DFT results

rubidium manganese telluride (Rb2Mn3Te4) (Ibam, no. 72), compare: mixture by PBEsol => volume in PBEsol 30.54 Å³ per atom, formation energy in PBEsol -0.454 eV per atom, largest moment on an atom in PBEsol 3.88 μB
TmZnSn2 (P4/nmm), compare: mixture by PBEsol (remark: 4f levels left out) => volume in PBEsol 21.80 Å³ per atom, formation energy in PBEsol -0.464 eV per atom
Zr-Co-Ga compound Zr2Co3Ga (P63/mmc, no. 194), compare: mixture by PBEsol => volume in PBEsol 13.83 Å³ per atom, formation energy in PBEsol -0.480 eV per atom, largest moment on an atom in PBEsol 0.00 μB
magnesium germanium diarsenide (I-42d, no. 122), compare: mixture by PBEsol => volume in PBEsol 24.60 Å³ per atom, formation energy in PBEsol -0.233 eV per atom